Simulation summary

According to PET-OMAD-S (machine-learned potential), the (101) face of L10 PdPt (space group #123) (13.5-Å-thick slab) has a surface energy of 1.62 J/m2.
According to r2SCAN, Ba₂HfZrO₆ (space group #123) has a lattice constant a of 4.191 Å and a unit-cell parameter c of 8.383 Å.
At the LDA level, a neutral O interstitial defect (Oᵢ) in Zr₃CN (space group #161) (30-atom supercell, elemental reference states) (remark: doubtful: it includes the strain energy of another functional's geometry) shows a defect formation energy of -6.04 eV.
According to PBE, the (010) surface of HfTi3N2 (space group Amm2) (10.4 Å film) has a vacuum work function of 3.57 eV.
According to LDA, the (110) surface of ZrTiSi4 (space group F222) (4.2 Å film) has a vacuum work function of 3.81 eV.
At the LDA level, Zn2PI (space group P3m1) shows a calculated bandgap of 0.95 eV.
At the SevenNet-l3i5 (machine-learned potential) level, N substituting for C in Zr2InC MAX phase (space group P63/mmc) (1 in 8) shows an energy of substitution of -1.51 eV.
According to MACE-MPA-0 (machine-learned potential), TaRu (space group #166) has a heat of formation of -0.05 eV per atom.